- SrZrO3 (Pnma): r²SCAN phonon free energy F$_{ph}$(50 K) 56 meV per atom, phonon free energy F$_{ph}$(100 K) 54 meV per atom, phonon free energy F$_{ph}$(200 K) 42 meV per atom, phonon free energy F$_{ph}$(298 K) 23 meV per atom, phonon free energy F$_{ph}$(600 K) -76 meV per atom, phonon free energy F$_{ph}$(1000 K) -263 meV per atom
- Au1 In1 S2 (R$\bar{3}$m, rhombohedral): r²SCAN phonon free energy F$_{ph}$(50 K) 33 meV per atom, phonon free energy F$_{ph}$(100 K) 27 meV per atom, phonon free energy F$_{ph}$(200 K) 5 meV per atom, phonon free energy F$_{ph}$(298 K) -27 meV per atom, phonon free energy F$_{ph}$(600 K) -169 meV per atom, phonon free energy F$_{ph}$(1000 K) -416 meV per atom
- Mn3SbTe3 (P63/m): r2SCAN+rVV10 phonon free energy F$_{ph}$(50 K) 21 meV per atom, phonon free energy F$_{ph}$(100 K) 14 meV per atom, phonon free energy F$_{ph}$(200 K) -13 meV per atom, phonon free energy F$_{ph}$(298 K) -51 meV per atom, phonon free energy F$_{ph}$(600 K) -214 meV per atom, phonon free energy F$_{ph}$(1000 K) -489 meV per atom
- Ac1 Mn2 O8 Sr3 (Amm2, orthorhombic): r2SCAN+U phonon free energy F$_{ph}$(50 K) 53 meV per atom, phonon free energy F$_{ph}$(100 K) 51 meV per atom, phonon free energy F$_{ph}$(200 K) 40 meV per atom, phonon free energy F$_{ph}$(298 K) 20 meV per atom, phonon free energy F$_{ph}$(600 K) -79 meV per atom, phonon free energy F$_{ph}$(1000 K) -267 meV per atom
- Bi12 Fe1 O20 (I222, orthorhombic): r2SCAN+U phonon free energy F$_{ph}$(50 K) 48 meV per atom, phonon free energy F$_{ph}$(100 K) 44 meV per atom, phonon free energy F$_{ph}$(200 K) 27 meV per atom, phonon free energy F$_{ph}$(298 K) 2 meV per atom, phonon free energy F$_{ph}$(600 K) -116 meV per atom, phonon free energy F$_{ph}$(1000 K) -330 meV per atom
- Y1 Zn12 (I4/mmm, tetragonal): r²SCAN phonon free energy F$_{ph}$(50 K) 25 meV per atom, phonon free energy F$_{ph}$(100 K) 20 meV per atom, phonon free energy F$_{ph}$(200 K) -3 meV per atom, phonon free energy F$_{ph}$(298 K) -37 meV per atom, phonon free energy F$_{ph}$(600 K) -185 meV per atom, phonon free energy F$_{ph}$(1000 K) -441 meV per atom
- Al3 Ca2 H3 O8 (Cmce, orthorhombic): r²SCAN phonon free energy F$_{ph}$(50 K) 121 meV per atom, phonon free energy F$_{ph}$(100 K) 120 meV per atom, phonon free energy F$_{ph}$(200 K) 114 meV per atom, phonon free energy F$_{ph}$(298 K) 102 meV per atom, phonon free energy F$_{ph}$(600 K) 35 meV per atom, phonon free energy F$_{ph}$(1000 K) -103 meV per atom
- Al1 As1 O6 V1 (P4$_{2}$nm, tetragonal): r2SCAN+U phonon free energy F$_{ph}$(50 K) 86 meV per atom, phonon free energy F$_{ph}$(100 K) 86 meV per atom, phonon free energy F$_{ph}$(200 K) 82 meV per atom, phonon free energy F$_{ph}$(298 K) 72 meV per atom, phonon free energy F$_{ph}$(600 K) 10 meV per atom, phonon free energy F$_{ph}$(1000 K) -125 meV per atom
- Co1 Ge1 Ni1 O4 (Imma, orthorhombic): r2SCAN+U phonon free energy F$_{ph}$(50 K) 70 meV per atom, phonon free energy F$_{ph}$(100 K) 69 meV per atom, phonon free energy F$_{ph}$(200 K) 62 meV per atom, phonon free energy F$_{ph}$(298 K) 48 meV per atom, phonon free energy F$_{ph}$(600 K) -31 meV per atom, phonon free energy F$_{ph}$(1000 K) -190 meV per atom
- Cu1 F2 Se6 (P$\bar{1}$, triclinic): r2SCAN+rVV10 phonon free energy F$_{ph}$(50 K) 29 meV per atom, phonon free energy F$_{ph}$(100 K) 23 meV per atom, phonon free energy F$_{ph}$(200 K) -1 meV per atom, phonon free energy F$_{ph}$(298 K) -36 meV per atom, phonon free energy F$_{ph}$(600 K) -186 meV per atom, phonon free energy F$_{ph}$(1000 K) -444 meV per atom
- O6 Sc3 Y1 (Ia$\bar{3}$, cubic): r²SCAN phonon free energy F$_{ph}$(50 K) 67 meV per atom, phonon free energy F$_{ph}$(100 K) 66 meV per atom, phonon free energy F$_{ph}$(200 K) 59 meV per atom, phonon free energy F$_{ph}$(298 K) 45 meV per atom, phonon free energy F$_{ph}$(600 K) -34 meV per atom, phonon free energy F$_{ph}$(1000 K) -195 meV per atom
- palladium diphosphide (Pa$\bar{3}$, cubic): r²SCAN phonon free energy F$_{ph}$(50 K) 53 meV per atom, phonon free energy F$_{ph}$(100 K) 52 meV per atom, phonon free energy F$_{ph}$(200 K) 43 meV per atom, phonon free energy F$_{ph}$(298 K) 25 meV per atom, phonon free energy F$_{ph}$(600 K) -68 meV per atom, phonon free energy F$_{ph}$(1000 K) -249 meV per atom
- Ag2 Cu1 P1 S4 (I$\bar{4}$, tetragonal): r²SCAN phonon free energy F$_{ph}$(50 K) 37 meV per atom, phonon free energy F$_{ph}$(100 K) 32 meV per atom, phonon free energy F$_{ph}$(200 K) 11 meV per atom, phonon free energy F$_{ph}$(298 K) -20 meV per atom, phonon free energy F$_{ph}$(600 K) -156 meV per atom, phonon free energy F$_{ph}$(1000 K) -395 meV per atom
- O4 Sn1 V1 (I4$_{1}$md, tetragonal): r2SCAN+U phonon free energy F$_{ph}$(50 K) 72 meV per atom, phonon free energy F$_{ph}$(100 K) 71 meV per atom, phonon free energy F$_{ph}$(200 K) 64 meV per atom, phonon free energy F$_{ph}$(298 K) 50 meV per atom, phonon free energy F$_{ph}$(600 K) -28 meV per atom, phonon free energy F$_{ph}$(1000 K) -186 meV per atom
- La4 N2 S1 Te2 (C2/m, monoclinic): r2SCAN+rVV10 phonon free energy F$_{ph}$(50 K) 34 meV per atom, phonon free energy F$_{ph}$(100 K) 29 meV per atom, phonon free energy F$_{ph}$(200 K) 9 meV per atom, phonon free energy F$_{ph}$(298 K) -23 meV per atom, phonon free energy F$_{ph}$(600 K) -160 meV per atom, phonon free energy F$_{ph}$(1000 K) -400 meV per atom
- Ba1 F5 Fe1 (P2$_{1}$/c, monoclinic): r2SCAN+U phonon free energy F$_{ph}$(50 K) 46 meV per atom, phonon free energy F$_{ph}$(100 K) 43 meV per atom, phonon free energy F$_{ph}$(200 K) 28 meV per atom, phonon free energy F$_{ph}$(298 K) 5 meV per atom, phonon free energy F$_{ph}$(600 K) -109 meV per atom, phonon free energy F$_{ph}$(1000 K) -316 meV per atom
- Ge2 Y1 (Cmmm, orthorhombic): r²SCAN phonon free energy F$_{ph}$(50 K) 24 meV per atom, phonon free energy F$_{ph}$(100 K) 19 meV per atom, phonon free energy F$_{ph}$(200 K) -4 meV per atom, phonon free energy F$_{ph}$(298 K) -38 meV per atom, phonon free energy F$_{ph}$(600 K) -188 meV per atom, phonon free energy F$_{ph}$(1000 K) -446 meV per atom
- WC-type molybdenum mononitride: r²SCAN phonon free energy F$_{ph}$(50 K) 60 meV per atom, phonon free energy F$_{ph}$(100 K) 59 meV per atom, phonon free energy F$_{ph}$(200 K) 51 meV per atom, phonon free energy F$_{ph}$(298 K) 35 meV per atom, phonon free energy F$_{ph}$(600 K) -52 meV per atom, phonon free energy F$_{ph}$(1000 K) -224 meV per atom
- Zn2MnAl3S8 (R-3m): r²SCAN phonon free energy F$_{ph}$(50 K) 45 meV per atom, phonon free energy F$_{ph}$(100 K) 44 meV per atom, phonon free energy F$_{ph}$(200 K) 32 meV per atom, phonon free energy F$_{ph}$(298 K) 11 meV per atom, phonon free energy F$_{ph}$(600 K) -95 meV per atom, phonon free energy F$_{ph}$(1000 K) -293 meV per atom
- Fe6 Ga6 Sc1 (Immm, orthorhombic): r²SCAN phonon free energy F$_{ph}$(50 K) 36 meV per atom, phonon free energy F$_{ph}$(100 K) 33 meV per atom, phonon free energy F$_{ph}$(200 K) 18 meV per atom, phonon free energy F$_{ph}$(298 K) -8 meV per atom, phonon free energy F$_{ph}$(600 K) -129 meV per atom, phonon free energy F$_{ph}$(1000 K) -349 meV per atom
- Br12 Mn1 Tb7 (R$\bar{3}$, rhombohedral): r2SCAN+rVV10 phonon free energy F$_{ph}$(50 K) 18 meV per atom, phonon free energy F$_{ph}$(100 K) 11 meV per atom, phonon free energy F$_{ph}$(200 K) -18 meV per atom, phonon free energy F$_{ph}$(298 K) -59 meV per atom, phonon free energy F$_{ph}$(600 K) -229 meV per atom, phonon free energy F$_{ph}$(1000 K) -515 meV per atom
- NaC$_{3}$H$_{2}$O$_{3}$N$_{3}$·H$_{2}$O (P$\bar{1}$, triclinic): r2SCAN+rVV10 phonon free energy F$_{ph}$(50 K) 175 meV per atom, phonon free energy F$_{ph}$(100 K) 174 meV per atom, phonon free energy F$_{ph}$(200 K) 168 meV per atom, phonon free energy F$_{ph}$(298 K) 157 meV per atom, phonon free energy F$_{ph}$(600 K) 102 meV per atom, phonon free energy F$_{ph}$(1000 K) -13 meV per atom
- InP4N7 (Pmn21): r²SCAN phonon free energy F$_{ph}$(50 K) 107 meV per atom, phonon free energy F$_{ph}$(100 K) 106 meV per atom, phonon free energy F$_{ph}$(200 K) 100 meV per atom, phonon free energy F$_{ph}$(298 K) 88 meV per atom, phonon free energy F$_{ph}$(600 K) 25 meV per atom, phonon free energy F$_{ph}$(1000 K) -107 meV per atom
- Ru1 Si1 Tm1 (Pnma, orthorhombic): r²SCAN phonon free energy F$_{ph}$(50 K) 34 meV per atom, phonon free energy F$_{ph}$(100 K) 31 meV per atom, phonon free energy F$_{ph}$(200 K) 13 meV per atom, phonon free energy F$_{ph}$(298 K) -15 meV per atom, phonon free energy F$_{ph}$(600 K) -144 meV per atom, phonon free energy F$_{ph}$(1000 K) -373 meV per atom